Simulation summary

r²SCAN gives AgAlCdTe3 in Cm an electron band mass of 0.13 m0.
rMS-RPBEl gives Hf2W in C2/m a D(E) averaged from about 0.2 eV below to about 0.2 eV above EF of 0.893 states/eV per atom.
HSE06 predicts that Pd3Pt3Ta2 in Pmmm has a formation energy per atom of -0.8 eV atom⁻¹.
rev-vdW-DF2 gives AsCaIZn in R-3m (+5.4% shear deformation between [1-100] and [0001]) an electron band mass of 0.12 m0.